First-principles data

| compound | space group | case | theory | result |
|---|---|---|---|---|
| triclinic Ti$_4$N$_5$ (131) surface | No. 2 | - | r²SCAN | specific surface energy 1.30 J m⁻² |
| La2NiSi | Amm2 | - | r²SCAN | magnetization M 0.00 Bohr magnetons per atom |
| TiSnB2O6 | R-3 | - | a learned potential, on a structure that the potential relaxed and DFT didn't | volume after relaxation with a machine-learning interatomic potential instead of DFT 10.97 Å^3/atom; energy of formation ΔE$_f$ from a machine-learned interatomic potential at the geometry optimized with that potential rather than DFT -2.562 eV per atom; ΔE$_{MLIP}$ vs. competing phases (MLIP-relaxed, not DFT-relaxed) 76 meV per atom |
| LiCu3 | P63/mmc | - | r²SCAN | E$_f$ 0.00 eV per atom |
| tetragonal ZnTi$_5$Sb$_2$ | No. 140 | - | r2SCAN+rVV10 | calculated electronic band gap 0.00 eV |
| triclinic Rb$_2$TeCl$_2$F$_4$ | No. 2 | - | r²SCAN | G 5 GPa; elastic modulus (E) 14 GPa |
| monoclinic V$_4$LiO$_{10}$ | No. 12 | - | r²SCAN | density 3.23 g/cm³; energy above the lowest-energy combination of other phases 27 meV per atom; atomization energy per atom 5.76 eV per atom; DOS at E$_F$ 0.14 per eV per atom |
| HfNi | Pmma | - | r²SCAN | density 12.38 g/cm³; energy above the lowest-energy combination of other phases 75 meV per atom; atomization energy per atom 5.93 eV per atom; DOS at E$_F$ 0.51 per eV per atom |
| KYGeO4 | Pnma | (010) surface | r2SCAN+rVV10 | ionization potential (IP) 5.57 eV |
| orthorhombic Ti$_{11}$NiO$_{24}$ | No. 71 | - | r2SCAN+U, of the electrons alone, at long wavelengths | index of refraction 2.742; birefringence magnitude 0.227 |
| orthorhombic AsP$_2$ | No. 36 | - | r²SCAN | density 3.04 g/cm³; atomization energy per atom 3.18 eV per atom |
| LiBeVO4 | I-4 | neutral O vacancy | r²SCAN | total magnetic moment change ΔM upon vacancy formation 0.00 μB |